CH4 (space group I-43m) / r²SCAN+D3(BJ) (remark: doubtful: two programs disagree under rev-vdW-DF2) / mean atomic volume: 8.8 Å³/atom
MgLaNi2P2 (space group P-3m1), -0.5% biaxial strain parallel to (11-20) / LDA / mean atomic volume: 15.1 Å³/atom